optB88-vdW predicts that a (001)-oriented surface of TiFeP [Pnma] (13.4 Å slab) has a magnetic moment of 0.16 μB per atom.
HSE06 hybrid DFT gives a (110)-oriented surface of NbW2Ge2Si4 [I4mm] (4.6 Å slab) (remark: doubtful: it includes the strain energy of another functional's geometry) a surface energy of 2.17 J/m².
mBEEF gives ordered Mg0.2Zn0.8Se0.8Te0.2 [Cm] (remark: doubtful) a hole mass (harmonic mean over directions) of 0.376 m_e.
r2SCAN+rVV10 gives the neutral Ni vacancy in MgRh2NiN [P4/mmm] (relative to the pure elements, supercell of 30 atoms) a formation energy of 0.64 eV.